## wurtzite Al₀.₇₅Sc₀.₂₅N doped with Hf (18.8% of cation sites), charge-compensated by cation vacancies (6.25% of cation sites), stress-free, one quasi-random Al24Sc12Hf9N48 cell
r2SCAN+rVV10 results
effective coordination number (ECN) of N: 3.7
mean bond length at N sites: 1.988 angstrom

## wurtzite GaN alloyed with Li and Zr at 12.5% and 25% of the cation sites, respectively, stress-free, one quasi-random Ga30Zr12Li6N48 cell
r2SCAN+rVV10 results
effective coordination number (ECN) of N: 3.8
mean bond length at N sites: 1.994 angstrom